Task: estimate the HSE06-D3(BJ)//r2SCAN+rVV10 result for the reaction O-Co(C5H5)* + iPrOH → O-Co(OiPr)* + CpH (co-reactant's ligand exchange; following O-H* + CoCp2 → O-Co(C5H5)* + CpH; the grafted Co is bonded to one O and one OH of the surface) on hydroxylated α-cristobalite SiO2(101) with 4.9 single silanols per nm² (1.63 nm² supercell) (remark: not checked against measurements; the reference surface isn't in its lowest form; the reference surface relaxed to a lower form).
Answer: E_ads of the unreacted molecule (negative = bound) -0.98 eV

Q: What does rev-vdW-DF2//r2SCAN+rVV10 give for the reaction SiH2Cl2 → SiH2Cl* + Cl* (dissociative adsorption) on bare Si(100)-p(2×2) with asymmetric dimers (cell area 1.18 nm²) (remark: not checked against measurements)?
A: The binding energy of the reactant to the surface (negative if bound) is -0.47 eV, the E(product) − E(separated reactants) is -2.21 eV and the E_product − E_separated reactants at the lowest-energy site found is -2.26 eV.